Simulation summary

| Formula | System | Method | Remark | Result |
|---|---|---|---|---|
| initially adsorbate-free hexagonal La2O3(0001) bearing 0.8 adsorbed HCl per nm² | 1.20 nm^2 surface supercell | r2SCAN+rVV10 | from a provisional projection | ⟨ICOHP⟩ of intact La–O back bonds, before modification, surface La sites taking up 1 added Cl -3.24 eV; post-modification mean ICOHP of surviving back bonds to O at surface La bonded to 1 added Cl -2.90 eV |
| HCl/GeO2(110) (rutile, 8.4 molecules nm⁻² adsorbed on the clean surface) | 1.07 nm^2 surface supercell | r2SCAN+rVV10 | from a provisional projection; sensitive to the slab's thickness | ⟨ICOHP⟩ of intact Ge–O back bonds, before modification, surface Ge sites taking up 1 added Cl -6.25 eV; post-modification mean ICOHP of surviving back bonds to O at surface Ge bonded to 1 added Cl -5.36 eV |
| S-substituted amorphous Al2O3 (5.4 O/nm² replaced, initially bare surface) | 1.11 nm^2 surface supercell | r2SCAN+rVV10 | a rebuilt layer, which a real surface needn't reach; from a provisional projection; one patch of a glass that a learned potential made | ⟨ICOHP⟩ of intact Al–O back bonds, before modification, surface Al sites taking up 1 added S -5.77 eV; post-modification mean ICOHP of surviving back bonds to O at surface Al bonded to 1 added S -5.39 eV |
| SrO-terminated, hydroxylated and reconstructed tetragonal SrTiO3(001) surface with two-Sr-bridging OH and lattice OH, after exchanging 3.3 OH per nm² for Br | 1.21 nm^2 surface supercell | r2SCAN+rVV10 | from a provisional projection | ⟨ICOHP⟩ of intact Sr–O back bonds, before modification, surface Sr sites taking up 1 added Br -0.72 eV; post-modification mean ICOHP of surviving back bonds to O at surface Sr bonded to 1 added Br -0.70 eV |
| pristine anatase TiO2(001) after O-to-S substitution at 5.5 sites per nm² | 1.28 nm^2 surface supercell | r2SCAN+rVV10 | from a provisional projection; the starting surface has a lower form | ⟨ICOHP⟩ of intact Ti–O back bonds, before modification, surface Ti sites taking up 2 added S -4.18 eV; post-modification mean ICOHP of surviving back bonds to O at surface Ti bonded to 2 added S -4.11 eV |